First-principles data

At the r2SCAN meta-GGA level, a Ga atom (bonded to 4 O; 3.13 Å from the defect) at an O vacancy holding two H (charge 0; as two H on metals; the missing O was bonded to 3 In and 1 Ga; nearest metals Ga at 1.9 Å, In at 2.3 Å, In at 2.4 Å, In at 2.8 Å and In at 3.6 Å) in amorphous InGaZnO4 of low density (5.53 g/cm³) (remark: such values missed their lab check; a learned potential made the glass; includes a lasting rearrangement of the glass) shows a nuclear quadrupole coupling constant C_Q of ⁷¹Ga of -14.2 MHz and an asymmetry parameter of the nuclear quadrupole interaction of 0.72.